formula	space group	case	method	remark	result
vanadium aluminum carbide MAX phase	P63/mmc	r2SCAN-relaxed structure	LAK	-	specific Sharvin conductance, (0001) plane 0.328 ×10¹⁵ S/m²; specific Sharvin conductance, (10-10) plane 0.761 ×10¹⁵ S/m²; specific Sharvin conductance, (11-20) plane 0.760 ×10¹⁵ S/m²; specific Sharvin conductance, (10-11) plane 0.752 ×10¹⁵ S/m²
La2Al2I	P63/mmc	r2SCAN-relaxed structure	LAK	without dispersion, so weakly bound layers or chains may lie too far apart	specific Sharvin conductance, (0001) plane 0.0891 ×10¹⁵ S/m²; specific Sharvin conductance, (10-10) plane 0.298 ×10¹⁵ S/m²; specific Sharvin conductance, (11-20) plane 0.305 ×10¹⁵ S/m²; specific Sharvin conductance, (10-11) plane 0.292 ×10¹⁵ S/m²
AuCu3-type lanthanum tristannide	-	-	HSE	not checked against measurements; the lattice has imaginary phonons at 295 K in one or more functionals	specific Sharvin conductance, (001) plane 0.784 ×10¹⁵ S/m²; specific Sharvin conductance, (110) plane 0.765 ×10¹⁵ S/m²; specific Sharvin conductance, (111) plane 0.761 ×10¹⁵ S/m²; average Sharvin conductance per unit area over all plane orientations 0.776 ×10¹⁵ S/m²
D019 MoIr3	-	r2SCAN-relaxed structure	LAK	-	specific Sharvin conductance, (0001) plane 0.762 ×10¹⁵ S/m²; specific Sharvin conductance, (10-10) plane 0.752 ×10¹⁵ S/m²; specific Sharvin conductance, (11-20) plane 0.747 ×10¹⁵ S/m²; specific Sharvin conductance, (10-11) plane 0.845 ×10¹⁵ S/m²
NiAs-type IrSn	-	-	GGA-PBEsol	not checked against measurements	specific Sharvin conductance, (0001) plane 0.623 ×10¹⁵ S/m²; specific Sharvin conductance, (10-10) plane 0.741 ×10¹⁵ S/m²; specific Sharvin conductance, (11-20) plane 0.728 ×10¹⁵ S/m²; specific Sharvin conductance, (10-11) plane 0.698 ×10¹⁵ S/m²; average Sharvin conductance per unit area over all plane orientations 0.686 ×10¹⁵ S/m²
rhodium triphosphide (RhP3)	Im-3	r2SCAN-relaxed structure	LAK	its Fermi surface is small, so slight doping could change this greatly	specific Sharvin conductance, (001) plane 0.0164 ×10¹⁵ S/m²; specific Sharvin conductance, (110) plane 0.0162 ×10¹⁵ S/m²; specific Sharvin conductance, (111) plane 0.0163 ×10¹⁵ S/m²
MoCoB	Pnma	relaxed using the r2SCAN functional, b the shortest axis and c the longest	r2SCAN + SOC	-	specific Sharvin conductance, (001) plane 0.176 ×10¹⁵ S/m²; specific Sharvin conductance, (100) plane 0.185 ×10¹⁵ S/m²; specific Sharvin conductance, (010) plane 0.250 ×10¹⁵ S/m²; specific Sharvin conductance, (110) plane 0.235 ×10¹⁵ S/m²; specific Sharvin conductance, (101) plane 0.186 ×10¹⁵ S/m²; specific Sharvin conductance, (011) plane 0.246 ×10¹⁵ S/m²
NiPd2Te2	Ibam	DFT-r2SCAN optimised structure, c_0 < a_0 < b_0	LAK	-	specific Sharvin conductance, (111) plane 0.433 ×10¹⁵ S/m²
Lu2Ni3Si5	Ibam	DFT-r2SCAN optimised structure, c_0 < a_0 < b_0	r2SCAN + SOC	-	specific Sharvin conductance, (111) plane 0.341 ×10¹⁵ S/m²
Sc3RhC4	Immm	r2SCAN structure, axes a < b < c	HSE	the lattice has imaginary phonons at 295 K in one or more functionals	specific Sharvin conductance, (001) plane 0.105 ×10¹⁵ S/m²; specific Sharvin conductance, (100) plane 0.517 ×10¹⁵ S/m²; specific Sharvin conductance, (010) plane 0.501 ×10¹⁵ S/m²; specific Sharvin conductance, (110) plane 0.487 ×10¹⁵ S/m²; specific Sharvin conductance, (101) plane 0.500 ×10¹⁵ S/m²; specific Sharvin conductance, (011) plane 0.474 ×10¹⁵ S/m²
Chevrel phase LuMo6S8	-	r2SCAN-relaxed structure	r2SCAN + SOC	-	specific Sharvin conductance, (0001) plane 0.252 ×10¹⁵ S/m²; specific Sharvin conductance, (10-10) plane 0.0907 ×10¹⁵ S/m²; specific Sharvin conductance, (11-20) plane 0.0907 ×10¹⁵ S/m²; specific Sharvin conductance, (10-11) plane 0.164 ×10¹⁵ S/m²
BaRh2B2	I4/mmm	r2SCAN-relaxed structure	GGA-PBEsol	-	specific Sharvin conductance, (001) plane 0.194 ×10¹⁵ S/m²; specific Sharvin conductance, (100) plane 0.275 ×10¹⁵ S/m²; specific Sharvin conductance, (110) plane 0.301 ×10¹⁵ S/m²; specific Sharvin conductance, (101) plane 0.272 ×10¹⁵ S/m²; specific Sharvin conductance, (111) plane 0.297 ×10¹⁵ S/m²
CaPdSn2	Cmcm	geometry optimized at the r²SCAN level, axis convention a < c < b	r2SCAN + SOC	-	specific Sharvin conductance, (001) plane 0.419 ×10¹⁵ S/m²; specific Sharvin conductance, (100) plane 0.354 ×10¹⁵ S/m²; specific Sharvin conductance, (010) plane 0.368 ×10¹⁵ S/m²; specific Sharvin conductance, (110) plane 0.369 ×10¹⁵ S/m²; specific Sharvin conductance, (101) plane 0.405 ×10¹⁵ S/m²; specific Sharvin conductance, (011) plane 0.443 ×10¹⁵ S/m²
L10 PtZn	-	r2SCAN-relaxed structure	LAK	-	specific Sharvin conductance, (001) plane 0.848 ×10¹⁵ S/m²; specific Sharvin conductance, (100) plane 0.664 ×10¹⁵ S/m²; specific Sharvin conductance, (110) plane 0.613 ×10¹⁵ S/m²; specific Sharvin conductance, (101) plane 0.721 ×10¹⁵ S/m²; specific Sharvin conductance, (111) plane 0.679 ×10¹⁵ S/m²
HfAg	P4/nmm	r2SCAN-relaxed structure	LAK	-	specific Sharvin conductance, (001) plane 0.377 ×10¹⁵ S/m²; specific Sharvin conductance, (100) plane 0.573 ×10¹⁵ S/m²; specific Sharvin conductance, (110) plane 0.552 ×10¹⁵ S/m²; specific Sharvin conductance, (101) plane 0.544 ×10¹⁵ S/m²; specific Sharvin conductance, (111) plane 0.538 ×10¹⁵ S/m²
L21 Ni2HfSn	-	r2SCAN-relaxed structure	r2SCAN + SOC	-	specific Sharvin conductance, (001) plane 0.529 ×10¹⁵ S/m²; specific Sharvin conductance, (110) plane 0.544 ×10¹⁵ S/m²; specific Sharvin conductance, (111) plane 0.571 ×10¹⁵ S/m²